We ran HSE06-D3(BJ)//r2SCAN+rVV10 on the etch step (*O)3Si(CH3) + HCl(g) → (*O)3SiCl + CH4(g) (HCl replacing CH3) on a-SiO<sub>2</sub> with 4.1 Si-CH<sub>3</sub> groups/nm² (at the Si atom initially coordinated to three O at 1.61, 1.64 and 1.66 Å and one C at 1.84 Å, breaking the 1.84 Å bond, 1.45 nm² supercell) (remark: may include the release of crowding strain; one patch of a glass that a learned potential made; one site of one small amorphous model) and found that its calculated HOMO–LUMO gap of the thin slab after the step (including surface states, any gaseous product removed) is 6.86 eV, its highest occupied orbital energy ε<sub>HOMO</sub> of the slab relative to E<sub>vac</sub> (post-step, any volatile product removed) is -8.08 eV and its lowest unoccupied energy level of the slab relative to vacuum after the reaction step and removal of any gaseous product is -1.22 eV.

When the etch step (*Si)2(*SiBr)SiBr + HCl(g) → (*Si)2SiBrCl + *SiHBr (HCl breaking the Si-Si dimer bond) on (2×1)-reconstructed Si(100) surface with each dimer atom capped by a single Br (1.18 nm² slab model) is calculated with HSE06-D3(BJ)//r2SCAN+rVV10 (remark: its k-points omit Γ, so the gap may be too wide), the calculated band gap of the thin slab before the reaction step, including surface states is 1.93 eV, the HOMO level of the slab before the etch step (E<sub>vac</sub> = 0) is -6.26 eV, the vacuum-aligned LUMO level of the starting slab is -4.33 eV, the calculated transition-state bandgap of the thin slab with surface states is 1.98 eV and the calculated electronic band gap of the product-adsorbed thin slab, with surface states included is 1.97 eV.